{"formula": "CdAlSbSe", "sg": "R3m", "case": "(11-20) surface, 10.8 Å slab", "xc": "mBEEF", "remark": "doubtful: it includes the strain energy of another functional's geometry", "surface energy [J m⁻²]": 0.45}
{"formula": "In₂ZrI₆", "sg": "R-3", "xc": "DFT (r2SCAN)", "remark": "doubtful: it includes the strain energy of another functional's geometry", "enthalpy of formation [eV/atom]": -1.02}
{"formula": "Bi₄Se₃O₄", "sg": "Amm2", "xc": "hybrid DFT (HSE06)", "theoretical band gap [eV]": 1.29}
{"formula": "Nb₂Co₃Al", "sg": "P6₃/mmc", "case": "(10-10) surface, 12.6 Å slab", "xc": "DFT (PBEsol)", "surface energy [J m⁻²]": 3.04}